DFT results

crystal, case, theory, remark, result
fully OH-capped Si(111) (1:1 ratio of OH to top-layer Si), "etch step (*Si)3Si(OH) + HCl(g) → (*Si)3SiCl + H2O(g) (HCl replacing OH), 1.15 nm² cell", HSE06-D3(BJ)//r2SCAN+rVV10 with a CCSD(T) cluster correction, r2SCAN+rVV10 missed its lab check on barriers; a higher saddle may lie on the way; a lower path may exist; the saddle covers only a later part of the step; the saddle covers only part of the step, backward barrier from the surface-bound products 0.62 eV
dangling bond on a Ge atom bound to three Si atoms in the vicinity of the unstrained Si0.75Ge0.25(001)–SiO2 interface, "0.5 Å into the Si0.75Ge0.25 from interface 2, total charge 0, reaction: Ge• + H2 → Ge-H + H", LC-ωPBE, one path at one site in one model; the end is hardly a minimum; the same calculation in HSE06 missed its lab check, reverse reaction barrier 0.04 eV; ΔE = E_final − E_initial 1.25 eV
β-Si3N4(0001) surface with 6.0 NH2/nm² and 6.0 NH/nm², "reaction N-H* + SiMe3(NEt2) → N-SiMe3* + HNEt2 (first ligand exchange), 1.50 nm² cell", ωB97M-V//r2SCAN+rVV10 with a CCSD(T) cluster correction, r2SCAN+rVV10 missed its lab check on barriers; a higher saddle may lie on the way; the by-product is still bonded, backward barrier from the adsorbed products 0.20 eV
α-cristobalite SiO2(101) with 4.9 single Si-OH groups per nm², "reaction O-Hf(NEt2)3* + H2O + H2O → O-Hf(NEt2)2(OH)* + HNEt2 + H2O (co-reactant's ligand exchange; following O-H* + Hf(NEt2)4 → O-Hf(NEt2)3* + HNEt2; the grafted Hf is bonded to one O and one OH of the surface), 1.63 nm² cell", HSE06-D3(BJ)//r2SCAN+rVV10, r2SCAN+rVV10 missed its lab check on barriers; a barrierless path may exist; a higher saddle may lie on the way; a lower path may exist; other bonds change too, "backward barrier from the adsorbed products 1.42 eV; max(Ej − Ei) over all states i and later states j of the reaction path, including the desorbed state 0.72 eV"
N dangling bond (backed by three Ga) near the interface of Si3N4 on the polar faces of Al0.25Ga0.75N, "0.9 Å into the Al0.25Ga0.75N from interface 2, the N face, (000-1), of Al0.25Ga0.75N against Si3N4, total charge 0, reaction: N• + H2 → N-H + H", RPBE, "one path at one site in one model; the released atom ends up bonded, not free; no saddle lies above both ends; not checked against measurements", reverse reaction barrier 1.03 eV
bare MgO(100), "etch step *Mg + *OH + HCl(g) → *Mg-Cl + H2O(g) (HCl turning OH into H2O; once the site has reacted with 1 HCl), 1.41 nm² cell", r2SCAN+rVV10, not checked against measurements; the product is barely a minimum, backward barrier from the surface-bound products 0.00 eV
"near-interface regular oxygen atom, a-HfO2 on a-InGaZn4O7", "3.1 Å into the amorphous HfO2 from interface 2, total charge +1, reaction: O-H → H on another O, sought towards the channel's middle", DFT-r2SCAN, one path at one site in one model; the products have a lower arrangement; not checked against measurements, reverse reaction barrier 0.22 eV; ΔE = E_final − E_initial 0.01 eV
a Ge dangling bond (backed by two Ge and one O) near the interface of Al2O3 on Ge(001), "0.3 Å into the Ge from interface 2, the lower (001) face of Ge against Al2O3, total charge 0, reaction: Ge• + H2 → Ge-H + H", DFT-r2SCAN, "one path at one site in one model; the released atom ends up bonded, not free; an end point may not be fully relaxed; more than one step, with one saddle converged; not checked against measurements", reverse reaction barrier 0.64 eV
"otherwise uncovered Si0.5Ge0.5(001)-2×1, commensurate with the silicon lattice at −2.0% strain", "reaction GeH2* → GeH* + H* (decomposition of an adsorbed fragment; the group's H moves to a surface Ge atom that is bonded to its site) bridging neighbouring atoms of two dimers in one row (Si and Si), 2.36 nm² cell", rev-vdW-DF2//r2SCAN+rVV10, "r2SCAN+rVV10 missed its lab check on barriers; a state with two lone dangling bonds may have a lower, spin-polarized form; one random arrangement of the alloy; other bonds change too", activation energy of the reverse reaction 1.02 eV
Si dangling bond back-bonded to three O atoms near the interface of SiO2 on the polar (0001) and (000-1) faces of 4H-SiC, "4.6 Å into the amorphous SiO2 from interface 1, the Si face, (0001), of 4H-SiC against SiO2, total charge 0, reaction: Si-H + HCl → Si-Cl + H2", RPBE, one path at one site in one model; the products have a lower arrangement; not checked against measurements, reverse reaction barrier 2.12 eV; ΔE = E_final − E_initial -0.77 eV
V_O near the a-HfO2/a-InGaZnO4 interface, "0.0 Å into the amorphous HfO2 from interface 1, total charge +1, reaction: H in the O vacancy → the vacancy + H on a nearby anion", DFT-HSE06, "one path at one site in one model; an end point may not be fully relaxed; may include a change elsewhere in the stack; more than one step, with one saddle converged; not checked against measurements", reverse reaction barrier 1.38 eV
amorphous HfO2 with an unpassivated surface, "etch step *HfBr2 + HBr(g) → *HfBr2-Br + H (on 1 O) (HBr splitting its H-Br bond; once the site has reacted with 2 HBr), 1.19 nm² cell", RPBE//r2SCAN+rVV10, not checked against measurements; a barrierless path may exist; a higher saddle may lie on the way; one patch of a glass that a learned potential made; other bonds change too; the product isn't quite the equation's, activation energy of the reverse reaction 1.19 eV